At the HSE06@PBE level, the (111) vacancy-ordered double perovskite Rb2TeCl6 surface (thickness t = 12.2 Å) shows a theoretical smallest direct gap of 3.560 eV.

At the DFT (PBEsol) level, Ta3NbAs4P4 (space group Cm) shows a formation energy of -0.64 eV/atom.

At the r2SCAN meta-GGA level, Ti2Pt2SiGe (space group P-4m2) shows a highest zone-centre vibration of the computed cell of 359.8 cm⁻¹ and an energy of mixing from TiPtGe and TiPtSi in the F-43m structure of -1.286 meV/atom.

At the BLYP level, TiCrC2 (space group R-3m) shows a density of states within about 0.2 eV of the Fermi level of 0.538 states/eV per atom and a mean Fermi velocity of 2.653 10⁵ m/s.

According to MACE-MPA-0+D3(BJ) (machine-learned potential), a neutral oxygen-site vacancy (VO) in Y2O3 (space group R-3c) (supercell of 30 atoms, under oxygen-rich conditions) has a formation energy of 6.85 eV.

At the PBE+D3(BJ) level, CdMg3Se2Te2 (space group Cmm2) shows an electron effective mass of 0.14 m_e.

According to DFT (PBEsol), a tungsten atom occupying a tantalum lattice site (WTa) in ScTaC2 (space group R-3m) (1 of 7 replaced) has a substitution energy of 1.03 eV.

At the DFT-LDA level, Ca6Ge2SO (space group C2/m) shows a bulk modulus of 53 GPa.